Calculated properties

DFT (r2SCAN) predicts that Ba2Ca3Al3Ge4 (space group P-62m, No. 189) has a D(E_F) of 0.66 per eV per atom. r2SCAN+rVV10 predicts that Na2CeSnSe4 (space group P2/m, No. 10) has a Ce 5d PDOS per atom integrated over occupied states of 1.9, a Ce 4f PDOS per atom integrated over occupied states of 1.1, a Ce 4f-band center vs. E_F (occupied states) of -0.51 eV, a Sn 5s PDOS per atom integrated over occupied states of 1.7, a Sn 5s-band center vs. E_F (occupied states) of -5.98 eV and a Sn 5p PDOS per atom integrated over occupied states of 1.8. DFT (r2SCAN) gives Mg2FePt9 (space group P4/mmm, No. 123) a shear elastic modulus of 89.5 GPa, a Young's modulus of 236 GPa, a Poisson ratio (ν) of 0.32, a D_calc of 17.2 g/cm3, a hydrostatic bulk modulus of 218 GPa and a universal anisotropy index A^U of 0.45. r2SCAN+rVV10 predicts that C11H12F3NO2 (space group P21) has a hull distance of 241 meV per atom, a cohesion energy of 4.80 eV/atom and a D_calc of 1.55 g/cm3. DFT (r2SCAN) gives Mg8In3 (space group C2/m) a shear elastic modulus of 21.1 GPa, a Young's modulus of 54.6 GPa, a Poisson ratio (ν) of 0.30, a D_calc of 3.63 g/cm3, a hydrostatic bulk modulus of 44.5 GPa and a universal anisotropy index A^U of 0.06. DFT (r2SCAN) predicts that La3Pt4 (space group R-3, No. 148) has an unscreened Drude plasma frequency ħω_p of 2.46 eV, an unscreened plasma energy (minimum over polarisation directions) of 2.07 eV, a lowest plasmon excitation energy of 12.02 eV, a fraction of incident sunlight absorbed by an opaque specimen of 47 %, a visible light transmittance of a 10 nm film of 25 % and a hyperbolic spectral bandwidth Δ(ħω) of 0.00 eV. DFT (r2SCAN) predicts that Ti10CoSnSb4 (space group I422, No. 97) has a slope of ln(magnetic moment) vs. ln(volume) of 2.05 and a hydrostatic bulk modulus of 124 GPa. DFT (r2SCAN) gives Sr5Pt2Au (space group I4/mcm, No. 140) (remark: metallic, and in good metals electrons carry most of the heat) a bulk-to-shear modulus ratio of 2.62, a v_l of 2.82 km s⁻¹, a S-wave velocity V_S of 1.42 km s⁻¹, a mean sound velocity v_m of 1.59 km s⁻¹, a Debye characteristic temperature of 150 K and a glass limit of κ_lat of 0.32 W m-1 K-1. DFT (r2SCAN) predicts that CrTiVTe4 (space group Cm) has a C11 of 80.1 GPa, a C12 of 34.0 GPa, a C13 of 24.3 GPa, a C22 of 90.8 GPa, a C23 of 37.6 GPa and a C33 of 101 GPa. DFT (r2SCAN) gives Ti5Sn3B (space group P63/mcm, No. 193) a D(E_F) of 0.73 per eV per atom. DFT (r2SCAN) gives ScCu5In7 (space group Imm2, No. 44) a (ρλ)_max (worst transport axis) of 20.9 ×10⁻¹⁶ Ω m². r2SCAN+U predicts that BiMnO4 (space group I41md, No. 109) has a Mn 3d PDOS per atom integrated over occupied states of 4.9, a Mn 3d-band center vs. E_F (occupied states) of -4.12 eV, a Bi 6s PDOS per atom integrated over occupied states of 1.1, a Bi 6s-band center vs. E_F (occupied states) of -10.16 eV, a Bi 6p PDOS per atom integrated over occupied states of 1.1 and a Bi 6p-band center vs. E_F (occupied states) of -5.49 eV. r2SCAN+rVV10 gives Cu3HfTe4 (space group P-43m, No. 215) a reflectance at 450 nm of 37 %, a reflectance at 550 nm of 29 %, a reflectance at 633 nm of 23 % and a reflectance at 650 nm of 22 %. DFT (r2SCAN) predicts that Ba2CaGa (space group P4/mmm, No. 123) has an abs(C_Q) for Ca of 1.16 MHz, a highest Ca NQR frequency of 0.249 MHz, a main component V_zz of the EFG tensor at Ga of -1.88 ×10²¹ V/m², a Ga quadrupolar asymmetry parameter η_Q of 0.00, an abs(C_Q) for Ga of 7.77 MHz and a highest Ga NQR frequency of 3.88 MHz. DFT (r2SCAN) gives LiCuU2O2Se2 (space group P-4m2, No. 115) a modulus of the U atomic spin moment with SO coupling of 2.15 μB. DFT (r2SCAN) predicts that La2Pt8As (space group Amm2) has a bulk modulus K of 170 GPa.